Calculated properties

Compound, System, Method, Remark, Result
Ga2O3 (amorphous), "O atom (bonded to 3 Ga; 2.74 Å from the defect) at interstitial H (charge -1; as a hydroxyl; nearest metals Ga at 2.4 Å, Ga at 2.6 Å, Ga at 3.0 Å, Ga at 3.4 Å and Ga at 3.4 Å)", LAK on r2SCAN geometries, such values missed their lab check; a learned potential made the glass; metals trap two of the electrons; includes a lasting rearrangement of the glass, quadrupole coupling C_Q of ¹⁷O 5.29 MHz
amorphous 2:1:3 indium-gallium-zinc oxide, "O atom (bonded to 2 In and 2 Zn; to 2 In and 1 Zn without the defect; 2.78 Å from the defect) at interstitial H (charge -1; as a hydroxyl; nearest metals Zn at 2.2 Å, In at 2.4 Å, In at 2.6 Å, Zn at 2.7 Å and Zn at 2.8 Å)", HSE06 on r2SCAN geometries, "such values missed their lab check; a learned potential made the glass; it may ionize in a larger cell; metals trap two of the electrons, and in HSE06 such forms are almost never as stable as charge +1", quadrupole coupling C_Q of ¹⁷O 3.38 MHz
a-InGaO (In:Ga = 1:5), "O atom (bonded to 3 Ga; 2.71 Å from the defect) at an O vacancy (charge 0; the missing O was bonded to 3 Ga; nearest metals Ga at 1.7 Å, Ga at 2.2 Å, Ga at 2.2 Å, Ga at 3.4 Å and Ga at 3.5 Å)", HSE06 on r2SCAN geometries, such values missed their lab check; a learned potential made the glass; includes a lasting rearrangement of the glass, quadrupole coupling C_Q of ¹⁷O 5.62 MHz
a-InZnO (In:Zn = 5:1), "O atom (neighbours In at 2.08 Å (which has 5 O), In at 2.09 Å (5 O), Zn at 2.18 Å (5 O), In at 2.38 Å (5 O); 1.88 Å from the defect) at an O vacancy (charge +2; the missing O was bonded to 2 In and 1 Zn; nearest metals Zn at 2.3 Å, In at 2.3 Å, In at 2.5 Å, Zn at 3.0 Å and Zn at 3.1 Å)", HSE06 on r2SCAN geometries, "such values missed their lab check; a learned potential made the glass; the sign means little, as η is near 1", quadrupole coupling C_Q of ¹⁷O -3.73 MHz; field-gradient asymmetry η 0.90